r2SCAN+rVV10 predicts that the reaction Si-CH3 + NH3 → Si-NH2 + CH4 of one molecule with one Si-CH3 bond in non-crystalline SiCN hydrogenated to 39 at.% H (cell formula Si36N22C28H54) (at one 1.87 Å bond picked for a low transition state, with the attacked Si bonded to 2 N and 2 C, and the leaving C to 3 H and 1 Si at angles of 109°, 110° and 114° to the bond) (remark: not checked against measurements; the glass is a bond-switching model) has a ΔE(free molecule + empty glass → pre-reaction complex) of -0.28 eV.